DFT results

Task: estimate the PBEsol result for LuO₄Sb (P2/c).
Answer: formation energy -2.46 eV per atom

Q: What does PBEsol give for Zr3Ni4 (I4/mmm)?
A: The formation energy is -0.32 eV per atom.